Simulation summary

We ran BEEF-vdW on rescaled rev-vdW-DF2 geometries on Co in place of one Ru atom 2.1 Å below the Ru(0001) surface (remark: the same calculation in rev-vdW-DF2 missed its lab check on pure metals; its moment differs between functionals, so its structure may too; reference state: a lower magnetic state may have been missed) and found that its segregation energy relative to the equivalent site 4.2 Å below the surface (negative if this site is favored) is 0.03 eV.

We ran r²SCAN (VASP) on Na_i at the (0001) triple Shockley SF (5,3) in SiC (P6_3mc, hexagonal) (4H polytype, Zhdanov symbol read towards the Si-terminated face, charge state q = +1) (remark: not checked against measurements; uncertain by about 0.01 eV from the potential step across the fault) and found that its ΔE_seg (most stable site in or adjacent to the polar fault vs. the side where the guest is lower in energy, < 0 if bound) is 0.190 eV.

When Ru replacing Cu at the coherent twin interface with (111) twin plane in Cu (Fm-3m, cubic) is calculated with PBEsol on r²SCAN geometries (remark: not checked against measurements), the segregation energy at the site closest to the fault plane (negative = bound) is 0.028 eV and the segregation energy at the lowest-energy site near the fault (negative = bound) is -0.012 eV.